First-principles data

| formula | symmetry | functional | formation energy [eV per atom] |
|---|---|---|---|
| Ca3PdSr | Amm2, #38 | r2SCAN | -0.30 |